DFT results

crystal; case; theory; remark; result
perovskite SrTiO3 with 1 Sc_Ti and 1 Ta_Ti substitutions in 4 formula units; lowest arrangement found, stress-free, space group P1, pseudocubic axes a ≤ b ≤ c; PBEsol on r2SCAN+rVV10 geometries; "not checked against measurements; its symmetry isn't settled"; "avg. Sc Born effective charge (BEC, aa component) 4.75 e; mean Sc BEC along b 4.75 e; ⟨Z*_cc⟩ of Sc 5.25 e; avg. Ta Born effective charge (BEC, aa component) 6.92 e; mean Ta BEC along b 6.92 e; ⟨Z*_cc⟩ of Ta 7.84 e"
gallium(III) arsenide (GaAs); substitutional Mo on the Ga site (Mo_{Ga}), charge +1, 2 unpaired electrons; r2SCAN; -; onsite force constant Φ_ii of the molybdenum atom along any direction 14.7 eV/Å²